bare Ru(0001) slab, O atom (bonded to C, and to Ru of the surface) of intact adsorbed EtCOOH, coverage = 0.99/nm2 by PBEsol ΔSCF on r2SCAN+rVV10 geometries (remark: its lab check passed, but had no case like this) → core-level O 1s binding energy (from the Fermi level, calibrated to one measured line) 532.27 eV
gaseous ScS, name: scandium monosulfide by ωB97X-D3(BJ) → Sc-S distance 2.109 Å
electron-impact fragmentation of ZnCl$_2$(OH$_2$) gas into the anion ZnCl$_2$⁻ and the cation H$_2$O⁺ by CCSD(T)//ωB97X-D3(BJ) (remark: not checked against measurements) → thermochemical threshold energy at 0 K 12.09 eV
CH$_2$CHN(CH$_2$)CH$_2$ adsorbed on the Si-terminated NiSi$_2$(111) surface by rev-vdW-DF2 (remark: this method missed its lab check) → formation energy (against CH4(g), NH3(g) and H2(g)) 3.54 eV
antiparallel bilayer of WSe2 in AbA CbC stacking, anion positions in capital letters, lowest atomic plane first by HSE06 on r2SCAN+rVV10 geometries (remark: not checked against measurements) → valence band maximum relative to the vacuum above (at Γ) -5.458 eV, share of the valence band maximum on layer 1 from the bottom 50 %, share of the valence band maximum on layer 2 from the bottom 50 %, conduction band minimum relative to the vacuum above (at K) -3.464 eV, share of the conduction band minimum on layer 1 from the bottom 50 %, share of the conduction band minimum on layer 2 from the bottom 50 %
CH$_3$OH adsorbed on the Al/Co-terminated CoAl(110) surface by rev-vdW-DF2 (remark: this method missed its lab check on binding energies) → harmonic free energy of adsorption at 10 Pa (200 °C) 0.54 eV, harmonic free energy of adsorption at 10 Pa (300 °C) 0.76 eV, harmonic free energy of adsorption at 10 Pa (400 °C) 0.98 eV
amorphous oxide with a metal composition of In:Ga:Zn = 1:3:6, O atom (neighbours Ga at 1.85 Å (which has 4 O), Zn at 1.93 Å (4 O), Zn at 1.99 Å (4 O), Zn at 2.13 Å (4 O)), defect-free, melt-quenched sample 4, broadened by 1 eV, energy scale aligned to the experimental peak of ZnO by r2SCAN with half a core hole (remark: not checked against measurements; a learned potential made the glass) → peak cross-section of the O K-edge absorption (1st of 2 peaks) 1.14 Mb, peak cross-section of the O K-edge absorption (2nd of 2 peaks) 1.45 Mb
gaseous AlMe2(nPr), name: dimethyl(propyl)aluminium by ωB97M-V//ωB97X-D3(BJ) → change in the cation's energy on relaxing from the neutral's geometry -0.91 eV